AlN with 16.7% cation-site In doping in the layered-hexagonal (h-BN-type) phase, layers held planar, stress-free, one quasi-random Al40In8N48 cell by DFT (PBEsol) (remark: not checked against measurements) → a-axis length 3.366 Å, c-axis length 4.333 Å
wurtzite-type AlN with calcium substituted on 8.33% and vanadium on 4.17% of the cation sites, stress-free, one quasi-random Al42Ca4V2N48 cell by DFT-LDA (remark: not checked against measurements) → a-axis length 3.148 Å, c-axis length 4.982 Å